According to PBE0-D3(BJ)/SMD//B3LYP-D4, the reaction in which H2O2 oxidizes the Si-Si bond of the silicon model cluster Si(OH)3-SiH2F in water (3 extra explicit H2O, [etchant] = 1 M, multistep oxidation pathway) (remark: this method missed its lab check; in ωB97M-V/SMD it lies below a neighboring minimum, so is no barrier from that side) has a G_rel of the Si–O bond-forming, H-transfer transition state TS1 (25 °C, zero at separated reactants) of 26.7 kJ/mol.